Simulation summary

α-cristobalite SiO$_2$(101) with single silanols (one OH per surface Si) at 4.9 per nm², reaction Hf-O-H* + SiCl4 → Hf-O-SiCl3* + HCl (next cycle's ligand exchange; following O-H* + HfCl4 → O-HfCl3* + HCl and then O-HfCl3* + H2O → O-HfCl2(OH)* + HCl and then O-HfCl2(OH)* + H2O → O-HfCl(OH)2* + HCl and then O-HfCl(OH)2* + H2O → O-Hf(OH)3* + HCl; the grafted Hf is bonded to one O and one OH of the surface), A = 1.63 nm² per surface cell | ωB97M-V//r2SCAN+rVV10 (remark: not checked against measurements) | adsorption energy of the reactant before it reacts (negative values mean binding) -0.69 eV | reaction energy ΔE, separated reactants → separated products -0.53 eV | E(separated products, best site found) − E(separated reactants) -0.77 eV | ΔE$_{rxn}$ from the separated reactants to the adsorbed products, prior to desorption -1.01 eV | energy cost of desorbing the gaseous product from the surface 0.48 eV
H-precovered 4H-SiC(000-1) surface with bilayer steps, bare only where the reaction needs open sites, reaction SiH2Cl2(g) → SiH2Cl* + Cl* (dissociative adsorption; SiH2Cl goes to the C atom and Cl to the Si atom) at an atom of a step's edge and a top atom bonded to it (bare Si and bare C), A = 2.62 nm² per surface cell | rev-vdW-DF2//r2SCAN+rVV10 (remark: not checked against measurements) | adsorption energy of the reactant before it reacts (negative values mean binding) -0.47 eV | reaction energy relative to the separated reactants -3.19 eV
hydroxylated monoclinic HfO2(001), with 7.6 bridging OH per nm², reaction O-H* + Hf(NEtMe)4 → O-Hf(NEtMe)3* + HNEtMe (first ligand exchange), 1.06 nm² cell | HSE06-D3(BJ)//r2SCAN+rVV10 (remark: not checked against measurements; crowded by its periodic images) | adsorption energy of the reactant before it reacts (negative values mean binding) -2.51 eV
H-passivated Si$_{0.5}$Ge$_{0.5}$(001)-(2×1) strained to the Si lattice constant (−2.0%), reaction Si2H6(g) + H* → SiH3* + SiH4(g) (exchange with a surface group; the molecule's Si atom gives one of its own H atoms to the leaving group, and takes the surface's) at a surface Si atom, A = 2.36 nm² per surface cell | ωB97M-V//r2SCAN+rVV10 (remark: not checked against measurements; one random arrangement of the alloy) | adsorption energy of the reactant before it reacts (negative values mean binding) -0.50 eV | reaction energy ΔE, separated reactants → separated products -0.33 eV | ΔE$_{rxn}$ from the separated reactants to the adsorbed products, prior to desorption -0.54 eV | energy cost of desorbing the gaseous product from the surface 0.21 eV
β-phase ZrF$_4$(100) with a single added ZrF$_4$ unit, ligand transfer F* + TiCl4 → Cl* + TiFCl3, which hands Cl to the added Zr atom (originally bonded to 6 F), surface area of 1.54 nm² per cell | HSE06-D3(BJ)//r2SCAN+rVV10 (remark: not checked against measurements) | ΔE$_{ads}$ before reaction (negative if bound) -1.00 eV | overall reaction energy, separated reactants to separated products 0.06 eV | ΔE$_{rxn}$ (separated reactants → adsorbed products, before desorption) -0.97 eV | desorption energy of the gaseous reaction product 1.04 eV
clean Si0.75Ge0.25(001)-2×1, strained to the lattice of Si (−1.0%), reaction BH3(g) → BH2* + H* (dissociative adsorption) at the two atoms of one dimer (bare Ge and bare Ge), 2.36 nm² cell | r2SCAN+rVV10 (remark: not checked against measurements; one random arrangement of the alloy) | adsorption energy of the reactant before it reacts (negative values mean binding) -1.52 eV | reaction energy relative to the separated reactants -1.46 eV
bare Ru(0001), reaction TiCl4 → TiCl3* + Cl* (dissociative adsorption), 1.01 nm² cell | r2SCAN+rVV10 (remark: not checked against measurements) | adsorption energy of the reactant before it reacts (negative values mean binding) -3.53 eV
(100) germanium with a 2×1 dimer reconstruction and every dimer atom singly H-terminated, etch step (*Ge)2(*GeH)GeH + HF(g) → (*Ge)2GeHF + *GeH2 (HF breaking the Ge-Ge dimer bond), simulation cell of 1.28 nm² | HSE06-D3(BJ)//r2SCAN+rVV10 with a ωB97M-V cluster correction (remark: not checked against measurements) | ΔE$_{ads}$ prior to reaction (< 0 when bound) -0.14 eV | reaction energy from separated reactants to product -0.35 eV
H-covered Si(001)-2×1, strained by +1.5% in its plane, reaction Si2H6(g) + H* → SiH3* + SiH4(g) (exchange with a surface group; the molecule's Si atom gives one of its own H atoms to the leaving group, and takes the surface's) at a surface Si atom, 2.44 nm² cell | HSE06-D3(BJ)//r2SCAN+rVV10 (remark: not checked against measurements) | adsorption energy of the reactant before it reacts (negative values mean binding) -0.55 eV | reaction energy ΔE, separated reactants → separated products -0.39 eV | ΔE$_{rxn}$ from the separated reactants to the adsorbed products, prior to desorption -0.61 eV | energy cost of desorbing the gaseous product from the surface 0.22 eV
fluorinated α-Al2O3(0001), with 15.3 bridging F per nm², etch step *AlF3 + HF(g) → *AlF3-F + H (on 1 O) (HF splitting its H-F bond), simulation cell of 1.37 nm² | r2SCAN+rVV10 (remark: not checked against measurements) | ΔE$_{ads}$ prior to reaction (< 0 when bound) -0.16 eV
H-covered In$_{0.5}$Ga$_{0.5}$P(001), 2×2 reconstructed, reaction AsH3(g) + H* → AsH2* + H2(g) (exchange with a surface group; the molecule's H atom bonds to the surface group's H atom, and the rest of the molecule stays on the surface) at a surface P atom, one H atom per surface dimer, 1.28 nm² supercell | ωB97M-V//r2SCAN+rVV10 (remark: not checked against measurements; one random arrangement of the alloy) | adsorption energy of the reactant before it reacts (negative values mean binding) -0.39 eV | reaction energy ΔE, separated reactants → separated products 0.54 eV | ΔE$_{rxn}$ from the separated reactants to the adsorbed products, prior to desorption 0.49 eV | energy cost of desorbing the gaseous product from the surface 0.05 eV
bare (-111) surface of monoclinic ZrO$_2$, etch step NF3(g) → 2 F (each on 1 Zr) + F (on 2 Zr) + N (on 1 O), which forms NO, where the NO is held as a cation (NF3 breaking its N-F bond), surface area of 1.33 nm² per cell | r2SCAN+rVV10 (remark: not checked against measurements) | ΔE$_{ads}$ before reaction (negative if bound) -0.48 eV | reaction energy from the separated reactants to the product -5.43 eV
adsorbate-free InP(110), etch step NF3(g) → F (on 1 In) + NF2 (on 1 P) (NF3 breaking its N-F bond), surface area of 1.47 nm² per cell | RPBE//r2SCAN+rVV10 (remark: not checked against measurements) | ΔE$_{ads}$ before reaction (negative if bound) 0.17 eV | reaction energy from the separated reactants to the product -1.51 eV
Ir(111) clean surface, reaction HfCl4 → HfCl3* + Cl* (dissociative adsorption), A = 1.02 nm² per surface cell | rev-vdW-DF2//r2SCAN+rVV10 (remark: not checked against measurements) | adsorption energy of the reactant before it reacts (negative values mean binding) -1.74 eV | reaction energy relative to the separated reactants -1.45 eV
hydroxylated wurtzite ZnO(0001), OH_br density = 5.6 nm⁻² (br = bridging), reaction O-H* + SiH3(NiPr2) → O-SiH3* + HNiPr2 (first ligand exchange), A = 1.08 nm² per surface cell | rev-vdW-DF2//r2SCAN+rVV10 (remark: not checked against measurements; other bonds change too; the polar slab has an unscreened field) | adsorption energy of the reactant before it reacts (negative values mean binding) -1.18 eV
amorphous InGaZnO$_4$ surface bearing 6.9 OH per square nanometre, etch step *In + *OH + HI(g) → *In-I + H2O(g) (HI turning OH into H2O, with its I going to In), surface area of 1.16 nm² per cell | ωB97M-V//r2SCAN+rVV10 (remark: not checked against measurements; one patch of a glass that a learned potential made; the surface is metastable, as it has a lower form) | ΔE$_{ads}$ before reaction (negative if bound) -0.44 eV | overall reaction energy, separated reactants to separated products -1.22 eV | best-site net reaction energy including product desorption, relative to the separated reactants -1.39 eV | ΔE$_{rxn}$ (separated reactants → adsorbed products, before desorption) -1.69 eV